KCuPd2F8 in P-1 | DFT-r2SCAN | spacing between the uppermost valence band and the next one of like spin 0.43 eV
CdI2-type CoI2 | r2SCAN+U+rVV10 | spacing between the uppermost valence band and the next one of like spin 0.00 eV
Rb2GdTbS4 in P-3m1 | r2SCAN+rVV10 | spacing between the uppermost valence band and the next one of like spin 0.00 eV
Tl3Co2F7 in C2 | r2SCAN+U+rVV10 | spacing between the uppermost valence band and the next one of like spin 0.00 eV
AgZnCoF6 in Cc | r2SCAN+U | spacing between the uppermost valence band and the next one of like spin 0.00 eV
Ca2Ru2O7 in Ima2 | DFT-r2SCAN | spacing between the uppermost valence band and the next one of like spin 0.00 eV
EuCuTeF in P4/nmm | DFT-r2SCAN | spacing between the uppermost valence band and the next one of like spin 0.00 eV | energy spacing ΔE between the α- and β-spin valence-band tops 0.88 eV
MgVBO4 in Cmcm | r2SCAN+U | spacing between the uppermost valence band and the next one of like spin 0.00 eV
FrCu2Cl6 in C2/m | r2SCAN+rVV10 | spacing between the uppermost valence band and the next one of like spin 0.20 eV
Cs3Mn2O4 in P21/c | r2SCAN+U | spacing between the uppermost valence band and the next one of like spin 0.00 eV
KNiPdBr6 in C2 | r2SCAN+U+rVV10 | spacing between the uppermost valence band and the next one of like spin 0.78 eV
Cs2La2US6 in C2/m | r2SCAN+rVV10 | spacing between the uppermost valence band and the next one of like spin 0.05 eV
Bi2CuPdO6 in P21/c | DFT-r2SCAN | spacing between the uppermost valence band and the next one of like spin 0.00 eV
C10H12Cl2CuN4O2 in P-1 | r2SCAN+rVV10 | spacing between the uppermost valence band and the next one of like spin 0.30 eV
KAgScCl6 in C2 | r2SCAN+rVV10 | spacing between the uppermost valence band and the next one of like spin 0.20 eV
CeTcH4 in Ama2 | DFT-r2SCAN | spacing between the uppermost valence band and the next one of like spin 0.50 eV
K2FeNpO6 in Fm-3m | r2SCAN+U | spacing between the uppermost valence band and the next one of like spin 0.00 eV
La2CoGeO6 in P21/c | r2SCAN+U | spacing between the uppermost valence band and the next one of like spin 0.01 eV
Cu2MnSiSe4 in I-42m | DFT-r2SCAN | spacing between the uppermost valence band and the next one of like spin 0.01 eV
Mg2RuO4 in P4122 | DFT-r2SCAN | spacing between the uppermost valence band and the next one of like spin 0.00 eV
YMnInTe3 in Pnma | r2SCAN+rVV10 | spacing between the uppermost valence band and the next one of like spin 0.00 eV
RbCrP2Se3S4 in C2 | r2SCAN+rVV10 | spacing between the uppermost valence band and the next one of like spin 0.07 eV
GdPoCl in P4/nmm | r2SCAN+rVV10 | spacing between the uppermost valence band and the next one of like spin 0.00 eV
AgSn(SO4)2 in R-3 | DFT-r2SCAN | spacing between the uppermost valence band and the next one of like spin 1.84 eV
CaMnGe2O6 in C2/c | r2SCAN+U | spacing between the uppermost valence band and the next one of like spin 0.06 eV
C10H8N4O6V in P21 | r2SCAN+rVV10 | spacing between the uppermost valence band and the next one of like spin 0.00 eV | energy spacing ΔE between the α- and β-spin valence-band tops 1.34 eV
orthorhombic LaCrO3 | r2SCAN+U | spacing between the uppermost valence band and the next one of like spin 0.00 eV
AuSe2Br6 in P-1 | r2SCAN+rVV10 | spacing between the uppermost valence band and the next one of like spin 1.12 eV
RbTl2NpCl6 in R3 | r2SCAN+rVV10 | spacing between the uppermost valence band and the next one of like spin 0.13 eV | energy spacing ΔE between the α- and β-spin valence-band tops 2.19 eV
Fr2NaAmF6 in Fm-3m | DFT-r2SCAN | spacing between the uppermost valence band and the next one of like spin 0.00 eV
Rb2HgTcCl6 in C2/m | r2SCAN+rVV10 | spacing between the uppermost valence band and the next one of like spin 0.14 eV
Tl6In3Br14 in P3 | r2SCAN+rVV10 | spacing between the uppermost valence band and the next one of like spin 1.76 eV